- gas-phase protolysis of the Ta–Cp bond in TaCp(CO)4 by HCl, giving TaCl(CO)4 + CpH: transition-state theory with Eckart tunneling on PBE0-D3(BJ)//ωB97X-D3(BJ) (remark: the same calculation in ωB97M-V missed its lab check on rates) log10 k_HPL at 100 °C (k in cm³/molecule/s) -34.5, log10 k_HPL at 200 °C (k in cm³/molecule/s) -30.0, log10 k_HPL at 300 °C (k in cm³/molecule/s) -27.1, log10 k_HPL at 400 °C (k in cm³/molecule/s) -25.0
- the gas-phase protolysis Mo(OH)Cl4 + H2O → Mo(OH)2Cl3 + HCl: transition-state theory with Eckart tunneling on PBE0-D3(BJ)//ωB97X-D3(BJ) (remark: the same calculation in ωB97M-V missed its lab check on rates) log10 k_HPL at 100 °C (k in cm³/molecule/s) -15.2, log10 k_HPL at 200 °C (k in cm³/molecule/s) -14.9, log10 k_HPL at 300 °C (k in cm³/molecule/s) -14.7, log10 k_HPL at 400 °C (k in cm³/molecule/s) -14.5
- gas-phase oxidative addition MoHCp(CO)2 + CH3OH → MoH2(CH3O)Cp(CO)2: transition-state theory with Eckart tunneling on ωB97M-V//ωB97X-D3(BJ) (remark: this method missed its lab check on rates; may be far slower at low pressure) log10 k_HPL at 100 °C (k in cm³/molecule/s) -17.4, log10 k_HPL at 200 °C (k in cm³/molecule/s) -16.8, log10 k_HPL at 300 °C (k in cm³/molecule/s) -16.4, log10 k_HPL at 400 °C (k in cm³/molecule/s) -16.1
- gas-phase ligand exchange Ru(acac)2(CO)2 + SiH2I2 → Ru(acac)I(CO)2 + SiH2IOC(CH3)(CHC(CH3)(O)), acac: acetylacetonate: transition-state theory with Eckart tunneling on ωB97M-V//ωB97X-D3(BJ) (ωB97X-V for some structures) (remark: not checked against measurements) log10 k_HPL at 100 °C (k in cm³/molecule/s) -24.6, log10 k_HPL at 200 °C (k in cm³/molecule/s) -22.8, log10 k_HPL at 300 °C (k in cm³/molecule/s) -21.6, log10 k_HPL at 400 °C (k in cm³/molecule/s) -20.8
- gas-phase ligand exchange Ir(acac)(cod) + AlI3 → Ir(cod)I + Al(acac)I2, acac: acetylacetonate, cod: 1,5-cyclooctadiene: transition-state theory with Eckart tunneling on ωB97M-V//ωB97X-D3(BJ) (remark: not checked against measurements; overstated, as the saddle lies below the reactants; the pair may be trapped as a complex) log10 k_HPL at 100 °C (k in cm³/molecule/s) -9.8, log10 k_HPL at 200 °C (k in cm³/molecule/s) -9.8, log10 k_HPL at 300 °C (k in cm³/molecule/s) -10.5, log10 k_HPL at 400 °C (k in cm³/molecule/s) -11.4
- gas-phase proton-transfer reaction RuCl3F + HF → RuCl2F2 + HCl: transition-state theory with Eckart tunneling on CCSD(T)//ωB97X-D3(BJ) (remark: the same calculation in ωB97M-V missed its lab check on rates; a ground state's spin is unsure; needs a change of spin, so may be far slower; another path, which needs no crossing of spins, may set the rate; its basis overbinds saddles with such heavy atoms, so the barrier is probably too low) log10 of the rate constant in cm³ molecule⁻¹ s⁻¹ (100 °C, quintet path, high-pressure limit) -16.8, log10 of the rate constant in cm³ molecule⁻¹ s⁻¹ (200 °C, quintet path, high-pressure limit) -15.9, log10 of the rate constant in cm³ molecule⁻¹ s⁻¹ (300 °C, quintet path, high-pressure limit) -15.3, log10 of the rate constant in cm³ molecule⁻¹ s⁻¹ (400 °C, quintet path, high-pressure limit) -14.8
- the gas-phase ligand exchange NiHCl + SiH4 → NiH2 + SiH3Cl: transition-state theory with Eckart tunneling on PBE0-D3(BJ)//ωB97X-D3(BJ) (remark: not checked against measurements) log10 k_HPL at 100 °C (k in cm³/molecule/s) -18.4, log10 k_HPL at 200 °C (k in cm³/molecule/s) -16.9, log10 k_HPL at 300 °C (k in cm³/molecule/s) -16.0, log10 k_HPL at 400 °C (k in cm³/molecule/s) -15.4
- gas-phase proton-transfer reaction AlH(CH3)2 + CH3SH → AlH(CH3S)(CH3) + CH4: transition-state theory with Eckart tunneling on PBE0-D3(BJ)//ωB97X-D3(BJ) (remark: the same calculation in ωB97M-V missed its lab check on rates) log10 k_HPL at 100 °C (k in cm³/molecule/s) -14.5, log10 k_HPL at 200 °C (k in cm³/molecule/s) -14.5, log10 k_HPL at 300 °C (k in cm³/molecule/s) -14.4, log10 k_HPL at 400 °C (k in cm³/molecule/s) -14.3
- the gas-phase protolysis TiF4 + CH3SH → Ti(CH3S)F3 + HF: transition-state theory with Eckart tunneling on ωB97M-V//ωB97X-D3(BJ) (remark: this method missed its lab check on rates) log10 k_HPL at 100 °C (k in cm³/molecule/s) -24.8, log10 k_HPL at 200 °C (k in cm³/molecule/s) -22.5, log10 k_HPL at 300 °C (k in cm³/molecule/s) -20.9, log10 k_HPL at 400 °C (k in cm³/molecule/s) -19.8
- gas-phase formation of CoCl(CO)3 and Ti(CH2CHCH2)Cl3 from Co(CH2CHCH2)(CO)3 and TiCl4 via ligand exchange: transition-state theory with Eckart tunneling on r2SCAN-D4//ωB97X-D3(BJ) (remark: not checked against measurements; needs a change of spin, so may be far slower; another path, which needs no crossing of spins, may set the rate) log10 of the HPL rate coefficient (cm³ molecule⁻¹ s⁻¹) on the triplet PES at 100 °C -32.9, log10 of the HPL rate coefficient (cm³ molecule⁻¹ s⁻¹) on the triplet PES at 200 °C -28.9, log10 of the HPL rate coefficient (cm³ molecule⁻¹ s⁻¹) on the triplet PES at 300 °C -26.2, log10 of the HPL rate coefficient (cm³ molecule⁻¹ s⁻¹) on the triplet PES at 400 °C -24.3
- gas-phase formation of RhHCl2 and SiHCl3 from RhCl3 and SiH2Cl2 via ligand exchange: transition-state theory with Eckart tunneling on PW6B95-D3(BJ)//ωB97X-D3(BJ) (remark: not checked against measurements; in ωB97M-V at 300 °C it's limited by collisions, so only an upper bound; a ground state's spin is unsure; needs a change of spin, so may be far slower; overstated, as the saddle lies below the reactants; a second search found a slower path, over a saddle) common logarithm of the limiting high-pressure second-order rate constant in cm³/(molecule·s) at 100 °C via the singlet pathway -9.6, common logarithm of the limiting high-pressure second-order rate constant in cm³/(molecule·s) at 200 °C via the singlet pathway -9.5, common logarithm of the limiting high-pressure second-order rate constant in cm³/(molecule·s) at 300 °C via the singlet pathway -9.7, common logarithm of the limiting high-pressure second-order rate constant in cm³/(molecule·s) at 400 °C via the singlet pathway -10.3
- gas-phase protolysis Ru(dmpd)2 + HI → Ru(dmpd)I + Hdmpd, Hdmpd: 2,4-dimethyl-1,3-pentadiene, dmpd: 2,4-dimethylpentadienyl: transition-state theory with Eckart tunneling on PW6B95-D3(BJ)//ωB97X-D3(BJ) (remark: the same calculation in ωB97M-V missed its lab check on rates) log10 k_HPL at 100 °C (k in cm³/molecule/s) -14.6, log10 k_HPL at 200 °C (k in cm³/molecule/s) -14.4, log10 k_HPL at 300 °C (k in cm³/molecule/s) -14.3, log10 k_HPL at 400 °C (k in cm³/molecule/s) -14.3